DFT results

According to r2SCAN meta-GGA, R3m InGaZnO4 with S substituted for 1.56% of the O atoms (7.7×10²⁰ cm⁻³) (layered host with Ga and Zn in separate planes, neutral periodic dopants, site surrounded by 1 Ga and 3 Zn, undoped r2SCAN lattice kept, Wyckoff site symmetry 3m, no SOC) (remark: not checked against measurements; another form is close in energy, and other methods may prefer it) has a centroid of the S p resonance in the valence band relative to E_VBM of -0.25 eV, a bottom of the S p level in the valence band (above the valence band edge) of -0.33 eV, a top of the S p level in the valence band above the valence band edge of -0.10 eV, a fractional occupation of the S p level in the VB of 100 % and a share on S of the S p level in the valence band of 26 %.